SiO<sub>2</sub> (amorphous) with 2.1 × 10¹⁴ OSiMe3/cm² and 2.1 × 10¹⁴ OH/cm², etch step (*O)3Si(OSi(CH3)3) + HF(g) + H2O(g) → (*O)2SiF(OSi(CH3)3) + *OH + H2O(g) (HF breaking the Si-O back bond, with H2O as the proton's relay), Si center with Si-O distances of 1.59, 1.61, 1.65 and 1.65 Å before reaction, 1.61 Å bond cleaved, 1.45 nm² simulation cell by HSE06-D3(BJ)//r²SCAN+rVV10 (remark: r2SCAN+rVV10 missed its lab check on barriers; one patch of a glass that a learned potential made; one site of one small amorphous model; the saddle covers only part of the step) => activation barrier (from the adsorbed state) 1.09 eV, transition-state energy (relative to the separated reactants) 0.03 eV, reverse barrier (from the adsorbed products) 0.54 eV
clean Ge(111)-(2×2) with adatoms, reaction SnCl4(g) → SnCl3* + Cl* (dissociative adsorption; SnCl3 goes to the Ge rest atom and Cl to the Ge adatom) at an adatom and the nearest rest atom (bare Ge and bare Ge), A = 1.66 nm² per surface cell by HSE06-D3(BJ)//r²SCAN+rVV10 (remark: r2SCAN+rVV10 missed its lab check on barriers) => activation barrier (from the adsorbed state) 0.04 eV, transition-state energy (relative to the separated reactants) -1.42 eV, reverse barrier 0.99 eV